Computed values

Within r²SCAN, U2Al3C4 (P63/mmc, No. 194) is found to have an ε_2 at 3 eV excluding the intraband (Drude) term of 10 and an ε_2 at 5 eV excluding the intraband (Drude) term of 9.0.
AgCo2Br6 (C2/c, No. 15) was studied in r2SCAN+U+rVV10, where its volume per atom equals 28 Å3/atom.
Within r2SCAN+rVV10, Tl2CeAg2Te4 (C2/m, No. 12) is found to have a formation enthalpy of -0.7 eV per atom.
Ba3O(CO4) (I4/mcm) was studied in r²SCAN, where its conduction-band effective mass parallel to the ab plane equals 1.0 m₀ and its electron mass parallel to the c-axis equals 0.52 m₀.
Within r²SCAN, Ca3Cu4Al4 (I-43m) is found to have an ε_2 at 0.5 eV excluding the intraband (Drude) term of 24, an ε_2 at 0.75 eV excluding the intraband (Drude) term of 59, an ε_2 at 1 eV excluding the intraband (Drude) term of 53, an ε_2 at 1.25 eV excluding the intraband (Drude) term of 25, an ε_2 at 1.5 eV excluding the intraband (Drude) term of 31 and an ε_2 at 2 eV excluding the intraband (Drude) term of 20.
Within r2SCAN+U, BiFe2SnO6 (P1, No. 1) is found to have a formation enthalpy of -1.6 eV per atom.
Within HSE, Sr2CaPd3As4 (P-4m2, No. 115) is found to have a calculated band-gap energy of 0.0 eV.
Within r²SCAN, TiCrIrAl (F-43m) is found to have a ratio of absorption cross-section to particle volume for a small sphere suspended in water at wavelengths of 400 to 700 nm of 8.8 μm²/μm³ and a ratio of absorption cross-section to particle volume for a small sphere suspended in water at wavelengths of 700 to 1350 nm of 1.9 μm²/μm³.
Within r2SCAN + spin-orbit coupling, Sr2CrO3Cl (P4/nmm, No. 129) is found to have an orbital moment of Cr for c-axis magnetisation of -0.024 μB and an orbital moment μ_L of Cr with magnetisation parallel to [1 −1 0] of -0.027 μB.
Within r2SCAN+rVV10, C11H11NO5Zn (P21, No. 4) is found to have an electric field gradient (EFG) V_zz at nitrogen nuclei of -7.05 ×10²¹ V/m², a η_Q(N) of 0.29, a magnitude of the N quadrupole coupling constant of 3.48 MHz, a maximum nitrogen nuclear quadrupole resonance (NQR) frequency of 2.87 MHz, an electric field gradient (EFG) V_zz at zinc nuclei of 7.03 ×10²¹ V/m² and a η_Q(Zn) of 0.60.
NbIr (P21/m, No. 11) was studied in r²SCAN, where its number of electrons in occupied 4d states per Nb atom equals 4.2, its mean energy of the filled niobium 4d states measured from the Fermi level equals -2.90 eV, its number of electrons in occupied 5d states per Ir atom equals 7.9 and its mean energy of the filled iridium 5d states measured from the Fermi level equals -3.38 eV.
Cs3Ru2Cl9 (P63/mmc, No. 194) was studied in r2SCAN+rVV10, where its valence-band separation E_v1 − E_v2 equals 0.00 eV.